{"formula": "Pbca-type antipolar HfO₂ with a cation-site Y fraction of 6.25% and a compensating O-site vacancy fraction of 1.56%, dopants filled successively into adjacent cation planes normal to the polar-phase c axis", "case": "no external stress, supercell composition Hf₃₀Y₂O₆₃", "xc": "r²SCAN+rVV10", "effective number of nearest neighbors of Y": 5.9, "average bond length of Y [Å]": 2.228, "effective number of nearest neighbors of Hf": 6.8, "average bond length of Hf [Å]": 2.134, "effective number of nearest neighbors of O": 3.4, "average bond length of O [Å]": 2.136}